At the HSE06 (relaxed in HSE06) level, interstitial oxygen in amorphous indium gallium oxide (In:Ga = 2:1) (local structure when q = 0: peroxide unit, one O bound to Ga/In at 1.98/2.26 Å, the other to In/In at 2.22/2.24 Å, EC − EF = 0, energy referred to ½O2) (remark: a learned potential made the glass; not checked against measurements, and a related check on crystals missed; one site in one model) shows a defect formation energy, q = 0 of 0.96 eV, a defect formation energy, q = -1 of 0.61 eV and a defect formation energy, q = -2 of -0.60 eV.
According to RPBE//rev-vdW-DF2, CCC(CH2)CO on the (10-15) surface of ruthenium (remark: the same calculation in rev-vdW-DF2 missed its lab check) has a formation energy referenced to gas-phase CH4, H2O and H2 of 7.08 eV.
At the HISS level, interstitial H near the orthorhombic Hf0.5Zr0.5O2(100)/amorphous SiO2 interface (4.1 Å into the orthorhombic Hf0.5Zr0.5O2 from interface 2, bonded to 1 O at charge +1, bonded to 1 Hf + 2 Zr at charge -1, Fermi level at the VBM of orthorhombic Hf0.5Zr0.5O2, against H2 molecules) (remark: one site in one model; not checked against measurements) shows a formation energy (q = -1) of 5.85 eV.
According to HSE06 (relaxed in HSE06), the F_O defect in amorphous Ga2O3 (O position with first-shell Ga at 1.84, 1.84, 1.91 Å in the undefected host, EF at the CB minimum, (1/2)F2 and (1/2)O2 as energy references) (remark: a learned potential made the glass; not checked against measurements; one site in one model; may include the glass's own relaxation) has a defect formation energy, q = +1 of 1.27 eV.
According to RPBE//rev-vdW-DF2, SiF3/Ti5Si3(0001) with mixed Si/Ti termination (remark: the same calculation in rev-vdW-DF2 missed its lab check; its magnetic state may differ from rev-vdW-DF2's; the program warned about an electronic state) has a formation energy referenced to gas-phase HF, SiH4 and H2 of -4.41 eV.
At the r2SCAN+rVV10//rev-vdW-DF2 level, boron adatom on the (111) surface of nickel (remark: the same calculation in rev-vdW-DF2 missed its lab check) shows a formation energy referenced to gas-phase BH3 and H2 of -0.49 eV.
According to RPBE//rev-vdW-DF2, CH3NHC adsorbed on Mo(110) (remark: the same calculation in rev-vdW-DF2 missed its lab check) has a formation energy referenced to gas-phase CH4, NH3 and H2 of 2.18 eV.
At the RPBE//rev-vdW-DF2 level, atomic Mo surface species on the Si-terminated (110) face of Mo3Si (remark: the same calculation in rev-vdW-DF2 missed its lab check) shows a formation energy referenced to solid Mo of 1.09 eV.
At the DD-PBE0 level, self-trapped holes (a peroxide at charge +2) in amorphous In-Zn oxide (In:Zn = 1:2) (on atoms within a few Å of an O site at the top of the valence band, originally bonded to Zn at 1.99 Å, In at 2.12 Å, In at 2.41 Å, Zn at 2.49 Å, Fermi level at the conduction band minimum, against the perfect film) (remark: a learned potential made the glass; not checked against measurements, and a related check on crystals missed; one site in one model) shows a defect formation energy, q = +2 of 3.18 eV.
At the HISS level, a-In-Ga-Zn-O (In:Ga:Zn = 4:2:3) containing an F_i defect (site where it relaxes to a fluoride ion in the -1 charge state, F coordinated to Zn (2.04 Å) and In (2.13 Å), Fermi level at the CBM, relative to ½F2) (remark: a learned potential made the glass; not checked against measurements; one site in one model) shows a defect formation energy, q = -1 of -3.56 eV.
According to optB88-vdW//rev-vdW-DF2, CH3O on CO-precovered Rh(111) (9.9 CO/nm²) (supercell area of 1.01 nm²) (remark: the same calculation in rev-vdW-DF2 missed its lab check on clean surfaces) has a formation energy referenced to gas-phase CH4, H2O and H2 of 1.07 eV and a change in adsorption energy relative to the clean surface (positive = weaker binding) of 0.31 eV.
According to r²SCAN, an interstitial N2 in amorphous InGaZnO_x (In:Ga:Zn = 1:1:2) (EF = E_CBM, with respect to N2(g), site bordering a void, geometry at charge 0: N2 molecule, both N atoms without metal bonds) (remark: a learned potential made the glass; not checked against measurements; without dispersion; one site in one model) has a defect formation energy, q = 0 of 0.33 eV.